Formula & Symmetry & Method & Result \\
\hline
Cu3NbO4 & No. 65 & DD-r²SCANH with spin-orbit coupling & difference between the lowest direct and fundamental band gaps (E_dir − Eg) in DD-r2SCANH 0.51 eV \\
Na2PdBr6 & No. 162 & rev-vdW-DF2 & computed band-gap energy 1.07 eV \\
LaThB4C4 & No. 83 & r²SCAN & ρph(300 K) along the best-conducting direction (r2SCAN) 22.01 μΩ cm; resistivity anisotropy ρ_max/ρ_min (r2SCAN) 1.25; Ziman resistivity ρe-ph at T = 77 K (r²SCAN) 1.80 μΩ cm; phonon-limited (1/ρ)(dρ/dT) at T = 300 K from r2SCAN 0.462 % per K; τ_Drude (300 K, r2SCAN) 9.7 fs; unscreened plasma frequency ωp from the r²SCAN functional 4.61 eV \\
Y2AlGe2 & No. 127 & r²SCAN, for the best-conducting or the mean polarisation & lowest plasmon resonance energy (max-conductivity or avg. polarization) 15.36 eV \\
monoclinic Li3InCl6 & No. 12 & r²SCAN+rVV10 & computed band-gap energy 4.39 eV \\
LaBiTa2O8 & No. 5 & r²SCAN+rVV10 & formation enthalpy -2.98 eV atom⁻¹ \\
KBi & No. 14 & r²SCAN+rVV10 & volume per atom 40.0 Å3/atom \\
Mg5Sb2Te2 & No. 164 & rev-vdW-DF2 & mass density 4.33 g/cc \\